Computed values

Calculations on the Ge_{Al}–Hf_{Al} complex in sapphire (aluminum(III) oxide) (net charge 0 e) with DFT-r2SCAN yield a Bader charge of O (mean over 3 atoms 1.9 Å from the defect's centre) of -1.53 e, a Bader charge of O (mean over 3 atoms 2.6 Å from the defect's centre) of -1.55 e, a Bader charge of Al (mean over 2 atoms 2.9 Å from the defect's centre) of 2.52 e, a Bader charge of O (mean over 3 atoms 3.0 Å from the defect's centre) of -1.60 e and a Bader charge of Al (mean over 3 atoms 3.1 Å from the defect's centre) of 2.52 e.